r²SCAN gives Pt₃CaAs (P4/nmm) a net spin moment of 0.0 μB/atom.

GGA-PBE predicts that BiYSe (P4/nmm) has a net spin moment of 0.0 μB/atom.

r²SCAN predicts that K₂SiOTe₂ (Cmc2₁) has a net spin moment of 0.0 μB/atom.

r²SCAN predicts that AlReW (P4mm) has a net spin moment of 0.0 μB/atom.

r²SCAN+U gives CoNiLa₂O₆ (R3̄) a net spin moment of 0.3 μB/atom.

r²SCAN+U gives ULi₄O₅ (I4/m) a net spin moment of 0.0 μB/atom.

HSE06+D3 gives InCl (indium(I) chloride) (Cmcm) a net spin moment of 0.0 μB/atom.

r²SCAN gives Na₆Nb₃SbO₂₈P₆ (P1) a net spin moment of 0.0 μB/atom.